α-cristobalite SiO2(101) with 4.9 single silanols per nm², band of the bend of OH bonded to Si (mixed with the bend of CH bonded to two C and Ru; the 2nd highest in wavenumber of 3 such; one mode per cell) at the reacting site before the step O-Ru(C5H5)(CO)2* + H2O → O-Ru(OH)(CO)2* + CpH (earlier: RuCpEt(CO)2 binds at O-H and loses Et as C2H6), 1.6 nm² cell by PBEsol (remark: such values missed their lab check in r2SCAN+rVV10) => harmonic frequency ω 1030 1/cm